Calculated properties

We ran r2SCAN on Sc4TeSe (space group Cmcm, orthorhombic) and found that its mean nearest-neighbour (NN) distance of selenium for a coordination number of 9 is 2.919 Å.